DFT results

Ir5Ba2B4 (Fmmm, orthorhombic) / r²SCAN / Fermi-level density of states 0.36 per eV per atom
Sc8PtGa2 (C2/m) / r²SCAN / average Bader volume of Sc 15.9 Å^3 / average Bader volume of Pt 40.1 Å^3 / average Bader volume of Ga 35.0 Å^3
DyTlP2Se6 (P2_1, monoclinic) / r²SCAN+rVV10 / mean atoms-in-molecules (AIM) charge on Tl 0.60 e / mean atoms-in-molecules (AIM) charge on Dy 1.89 e / mean atoms-in-molecules (AIM) charge on P 0.42 e / mean atoms-in-molecules (AIM) charge on Se -0.55 e
InRbGeTe3 (Cmcm, orthorhombic) / r²SCAN+rVV10 / In quadrupolar coupling constant C_Q (absolute value) 140 MHz / position of the highest-frequency peak in the indium NQR spectrum 22.8 MHz / Ge-site V_zz 2.53 ×10²¹ V/m² / quadrupole asymmetry parameter for germanium 0.16 / Ge quadrupolar coupling constant C_Q (absolute value) 12.0 MHz / position of the highest-frequency peak in the germanium NQR spectrum 1.99 MHz